First-principles data

Sn2PtS3Se3 (space group P3m1), P substituting for Se (site 1 of 3), 1 in 12
functional: DFT (PBEsol)
calculated highest occupied to lowest unoccupied eigenvalue gap: 0.000 eV

inverse perovskite InTi3N
functional: rev-vdW-DF2
calculated highest occupied to lowest unoccupied eigenvalue gap: 0.000 eV

Ga4AlAs2Sb3 (space group Cm), neutral Ga vacancy (next to 1 As and 3 Sb), 30-atom cell
functional: DFT (r2SCAN)
calculated highest occupied to lowest unoccupied eigenvalue gap: 0.000 eV

Cd3Mg2S3Te2 (space group Cm)
functional: WC
calculated highest occupied to lowest unoccupied eigenvalue gap: 0.105 eV

Al2Fe3Si3 (space group P-1)
functional: GAM
calculated highest occupied to lowest unoccupied eigenvalue gap: 0.000 eV

BiMgO3 (space group R3), Na substitutional on Mg (Na_Mg) (site 2 of 2), substitution level 1/8
functional: DD-r²SCANH
calculated highest occupied to lowest unoccupied eigenvalue gap: 1.653 eV
total spin magnetic moment of the cell: 1 μB
maximum site-projected spin moment: 0.186 μB

Ga3In2As4Sb (space group I-4m2), neutral interstitial Li (Li_i), 30-site supercell
functional: DFT (LDA)
calculated highest occupied to lowest unoccupied eigenvalue gap: 0.000 eV

Ga4HgSb4Te (space group R3m)
functional: rVV10
calculated highest occupied to lowest unoccupied eigenvalue gap: 0.000 eV

Ga3AlNAs3 (space group Pmm2), Cd substituting for Ga (site 3 of 3), 1 in 12
functional: hybrid DFT (HSE06)
calculated highest occupied to lowest unoccupied eigenvalue gap: 0.000 eV

antiperovskite Ca3SnO (space group Pm-3m), Sb substituting for Sn, 1 in 8
functional: rev-vdW-DF2
calculated highest occupied to lowest unoccupied eigenvalue gap: 0.000 eV

Al3In3P2As4 (space group P3m1), Si substitutional on P (Si_P) (next to 4 Al), substitution level 1/6
functional: hybrid DFT (HSE06)
calculated highest occupied to lowest unoccupied eigenvalue gap: 0.000 eV

CrHgF6 (space group R-3), neutral interstitial Ar (Ar_i), 32-site supercell
functional: B1WC
calculated highest occupied to lowest unoccupied eigenvalue gap: 2.143 eV
total spin magnetic moment of the cell: 8 μB
maximum site-projected spin moment: 1.916 μB

Ga4HgSb4Se (space group Cm)
functional: SCAN+rVV10
calculated highest occupied to lowest unoccupied eigenvalue gap: 0.000 eV

Sr4FeSbO8 (space group Cmmm), neutral O vacancy (next to 1 Fe), 28-atom cell
functional: hybrid DFT (HSE06)
remark: not the ground state
calculated highest occupied to lowest unoccupied eigenvalue gap: 0.886 eV
total spin magnetic moment of the cell: 8 μB
maximum site-projected spin moment: 3.899 μB

GaAl4B3P8 (space group Cm), neutral Ga interstitial, 32-atom cell
functional: hybrid DFT (HSE06)
calculated highest occupied to lowest unoccupied eigenvalue gap: 0.000 eV

MoWS3Se, neutral S-on-W antisite (S_W) in a sheet, 36-site supercell
functional: GFN1-xTB (tight binding)
calculated highest occupied to lowest unoccupied eigenvalue gap: 0.491 eV